DFT results

At the PBEsol level, the AlRbO$_2$ (110) surface (No. 122) (film 11.9 angstroms in thickness) shows an E$_{vac}$ − E$_{CBM}$ of 1.74 eV. At the HISS level, the AgScF$_4$ (010) surface (No. 14) (film 5.2 angstroms in thickness) shows an E$_{vac}$ − E$_{CBM}$ of 2.47 eV. According to r2SCAN+D3(BJ)-ATM, the (010) surface of Cd2ZnTe3 (Cc) (20.2 Å film) has an E$_{vac}$ − E$_{CBM}$ of 3.90 eV. According to PBEsol, the MoWSi$_2$C$_4$ (11-20) surface (No. 156) (film 4.6 angstroms in thickness) has an E$_{vac}$ − E$_{CBM}$ of 4.72 eV.